Ta5Ru6Cu (Immm), (001) surface, 13.1 Å film | rev-vdW-DF2 (remark: doubtful: it includes the strain energy of another functional's geometry) | surface energy: 2.77 J/m2
InAl8 (I4/mmm), (001) surface, 4.0 Å film | vdW-DF2 (remark: doubtful: it includes the strain energy of another functional's geometry) | surface energy: 0.40 J/m2